Calculated properties

compound; system; method; remark; nearest-neighbour distance of He [Å]; CN(He)
single He atom inserted into amorphous Ta₂N; averaged over cells, highest saddle of the easiest percolating path; r2SCAN; a learned potential made the glass; 1.88; 3.3